According to TPSS, the (0001) magnesium metasilicate ilmenite surface (4.6-Å-thick slab) has a CBM depth below vacuum of 1.0 eV.

At the DFT-PBEsol level, a neutral Sb vacancy (site 1 of 2) in Al7P3As2Sb2 (R3m) (56-atom cell) shows a highest spin magnetic moment among all atomic sites of 0.058 μ_B.

According to vdW-DF-cx, the (110) orthorhombic FePtNi2 surface (Pmmm, no. 47) (4.1-Å-thick slab) (remark: doubtful: it includes the strain energy of another functional's geometry) has a surface formation energy of 2.5 J/m².

At the DFT-PBEsol level, the (11-20) trigonal Al2BAs3 surface (P3m1, no. 156) (7.6-Å-thick slab) shows a mean distance to the closest neighbouring atom of 2.243 Å, a slab thickness between the outermost nuclei of 6.635 Å and a closest atom–atom distance of 2.044 Å.

According to DFT (LDA), the (100) orthorhombic CoNiB2 surface (Pmn21, no. 31) (8.9-Å-thick slab) has an electron work function of 5.6 eV.

According to DFT-HSE06, the (001) NaCl-type thallium(I) iodide surface (10.7-Å-thick slab) has a calculated lowest direct bandgap of 3.193 eV. In the lab, bulk TlI (Cmcm) shows a band gap of 2.8 eV.

At the r2SCAN+rVV10 level, V(Mo)^0 in alpha-molybdenum ditelluride (periodic cell with 24 atoms) shows a calculated E_LUMO − E_HOMO of 0.000 eV.

At the DFT-PBEsol level, orthorhombic Ti2HfCN2 (Immm, no. 71) (remark: without LO-TO splitting) shows a maximum zone-center phonon frequency (no LO-TO splitting) of 703 1/cm.

According to DFT (LDA), the (10-10) surface of CaGa2 (P63/mmc) (7.8 Å film) has a density of electronic states g(E) within roughly 0.2 eV on either side of the Fermi level of 0.709 states/eV per atom.

At the optB88-vdW level, Fe substituting for Co in Ta2Co (I4/mcm) (under -1% of biaxial strain in the (001) plane, 25% Fe) shows a density of electronic states g(E) within roughly 0.4 eV on either side of the Fermi level of 0.970 states/eV per atom.

At the DFT-PBEsol level, the (110) surface of TaC (F-43m) (8.5 Å film) shows an electron work function of 4.2 eV. Experiment gives TaC (Fm-3m) a work function of 3.93 eV (298 K).

At the DFT-PBEsol level, V(Si)^0 (site 3 of 4) in monoclinic TiPt3Si4 (Pm, no. 6) (periodic cell with 32 atoms) shows a density of electronic states g(E) within roughly 0.4 eV on either side of the Fermi level of 0.538 states/eV per atom.

According to DFT-PBE, the (110) surface of InBi (F-43m) (14.5 Å film) has a surface formation energy of 0.3 J/m².

At the DFT (LDA) level, the (0001) hcp iron surface (P63/mmc, no. 194) (5.8-Å-thick slab) (remark: doubtful) shows a calculated band-gap energy of 0.0 eV. In the lab, bulk Fe (phase not stated) shows a band gap of 0 eV (a metal, no gap).

According to DFT-PBE, NbMoS4 (Cm) has a density of electronic states g(E) within roughly 0.2 eV on either side of the Fermi level of 0.487 states/eV per atom.

At the SevenNet-l3i5 (machine-learned potential) level, rhombohedral InAl3O6 (R3, no. 146) shows a B0 of 202 GPa.